Computed values

clean (2 × 1) Si(001) surface, band of the bend of SnH bonded to three Si (2 modes per cell) at the reacting site after the step GeH4(g) → GeH3* + H* (at the two atoms of one dimer (bare Si and bare Sn)), cell area 2.4 nm² by r2SCAN+rVV10 (remark: the product may have lower forms) => lowest harmonic frequency in the band 454 cm-1, harmonic frequency ω of the band's highest-frequency mode 461 cm-1